Simulation summary

1. OH-terminated α-quartz SiO<sub>2</sub>(0001) with 9.7 OH nm⁻² as geminal silanols, Hf atom (in C12H33HfN4; bonded to 4 N, and to O of the surface) of reacted Hf(NEtMe)4 (turned into C12H33HfN4 (with H from the slab, on O)), adsorption density 0.70 nm⁻²: r2SCAN+rVV10 (remark: other products may be lower) smallest bond length d(Hf–N) 2.02 Å, longest Hf–N bond 2.37 Å, Hf–O(surf) bond length 2.22 Å, vertical position with respect to the top non-H surface atom prior to adsorption 2.5 Å